Simulation summary

Crystal  System  Theory  Remark  Calculated centroid of the majority-spin V d-derived in-gap level, measured from the valence band maximum [eV]  Calculated bottom of the majority-spin V d level in the gap, above the valence band edge [eV]  Calculated E_top of the majority-spin V d gap level − E_VBM [eV]  Occupation of the majority-spin V d level in the band gap [%]  V weight of the majority-spin V d level in the band gap [%]
4H-SiC (space group P6₃mc) in which V replaces 6.25% of the Si atoms (3.0×10²¹ cm⁻³)  periodic array of neutral dopants, site beside 4 C (quasi-cubic), at the undoped r2SCAN lattice, no spin-orbit coupling  TASK on r2SCAN geometries  not checked against measurements  1.71  1.49  2.03  50  84